Calculated properties

CsF8OP (P-1) / HSE06 / calculated smallest direct gap 6.12 eV
AsBi2S2 (C2/m) / HSE06 / calculated smallest direct gap 0.68 eV